At the r2SCAN+rVV10 level, the band of the skeletal bend at C bonded to two C, Mo and N (mixed with the skeletal bend at CH bonded to two C and two Mo; the 2nd highest in wavenumber of 3 such; one mode per cell) at the reacting site after the step aniline → NHPh* + H* (aniline dissociates at a bond to H) on Mo(110) (clean) (A_cell = 1.1 nm²) (remark: the product may have lower forms) shows a portion of the band attributable to the stated motion of 23 %.

According to r2SCAN+rVV10, the band of the bend of OH bonded to Ga and In (mixed with the Al-O stretch of O bonded to Al and two Zn; the 3rd highest in wavenumber of 3 such; one mode per cell) at the reacting site after the step O-H* + O-AlCl2* → (O)2AlCl* + HCl (earlier: AlCl3 monomer binds at O-H and loses Cl as HCl) on amorphous InGaZnO4 surface with 6.9 OH groups per nm² (A_cell = 1.2 nm²) (remark: one small patch, and a learned potential made the glass; other bonds also changed, which the equation doesn't show; the product may have lower forms) has a portion of the band attributable to the stated motion of 30 %.

At the r2SCAN+rVV10 level, the band of the rock of CH3 bonded to Si (mixed with the bend of OH bonded to two Al; the highest in wavenumber of 3 such; 2 modes per cell) at the reacting site before the step O-SiMe3* + Al2Me6 → O-Al2Me5* + SiMe4 (earlier: SiMe3(NMe2) binds at O-H and loses NMe2 as HNMe2) on hydroxylated α-Al2O3(0001) surface with 15.3 bridging OH groups per nm² (A_cell = 1.4 nm²) shows a portion of the band attributable to the stated motion of 57 %.

According to r2SCAN+rVV10, the band of the Si-Cl stretch of Cl bonded to Si (mixed with the Si-Si stretch of Si bonded to three Cl and Si; one mode per cell) at the reacting site after the step Si-H* + SiCl4 → Si-SiCl3* + HCl on (2×1)-reconstructed Si(100) surface with each dimer atom capped by a single H (A_cell = 1.2 nm²) (remark: the product may have lower forms) has a portion of the band attributable to the stated motion of 55 %.

According to r2SCAN+rVV10, the band of the Hf-Cl stretch of Cl bonded to Hf (mixed with the skeletal bend at Hf bonded to two Cl and three O; 2 modes per cell) at the reacting site before the step (O)2HfCl2* + H2O → (O)2HfCl(OH)* + HCl (earlier: HfCl4 binds at O-H and loses Cl as HCl, then the grafted group loses Cl as HCl to another O-H) on hydroxylated m-HfO2(-111) with 2.3 terminal and 2.3 bridging OH groups per nm² (A_cell = 1.3 nm²) (remark: less sure, as it couples to atoms that were held) has a portion of the band attributable to the stated motion of 43 %.

According to r2SCAN+rVV10, the band of the bend of OH bonded to Si (mixed with the Si-O stretch of OH bonded to Si; motion of the slab's own bonds; the lower in wavenumber of 2 such; 4 modes per cell) at the reacting site after the step O-H* + MoOCl4 → O-MoOCl3* + HCl on α-cristobalite SiO2(101) with 4.9 single silanols per nm² (1.6 nm² cell) (remark: the product may have lower forms) has a portion of the band attributable to the stated motion of 62 %.

According to r2SCAN+rVV10, the band of the torsion of NH2 bonded to Hf (mixed with the wag of NH2 bonded to Hf; one mode per cell) at the reacting site before the step N-HfCl(NH2)2* + NH3 → N-Hf(NH2)3* + HCl (earlier: HfCl4 binds at N-H and loses Cl as HCl, then NH3 replaces the grafted group's Cl with NH2, releasing HCl (twice)) on β-Si3N4(0001) with surface densities of 6.0 nm⁻² for NH2 and 6.0 nm⁻² for NH (A_cell = 1.5 nm²) (remark: less sure, as it couples to atoms that were held) has a portion of the band attributable to the stated motion of 39 %.

At the r2SCAN+rVV10 level, the band of the bend of OH bonded to Al and Mo (mixed with the bend of NH bonded to three Al; one mode per cell) at the reacting site after the step O-H* + MoO2Cl2 → O-MoO2Cl* + HCl on AlN(10-10) slab with a single H adsorbed on every top-layer N and a single OH on every top-layer Al (A_cell = 0.9 nm²) (remark: the product may have lower forms) shows a portion of the band attributable to the stated motion of 56 %.

According to r2SCAN+rVV10, the band of the skeletal bend at N bonded to two C, Ge and Hf (mixed with the Ge-N stretch of N bonded to two C, Ge and Hf; skeletal bend at Hf bonded to two Ge and three N; the 2nd highest in wavenumber of 3 such; 3 modes per cell) at the reacting site after the step Hf(NEtMe)4 → Hf(NEtMe)3* + NEtMe* on p(2×2) buckled-dimer reconstruction of clean Ge(100) (A_cell = 1.3 nm²) (remark: the product may have lower forms) has a portion of the band attributable to the stated motion of 30 %.

According to r2SCAN+rVV10, the band of the rock of CH3 bonded to C (mixed with the skeletal bend at CH bonded to two C and O; the 4th highest in wavenumber of 4 such; one mode per cell) at the reacting site after the step AlMe2(OiPr) → AlMe(OiPr)* + Me* on bare Ru(0001) (1.0 nm² cell) (remark: the product may have lower forms) has a portion of the band attributable to the stated motion of 48 %.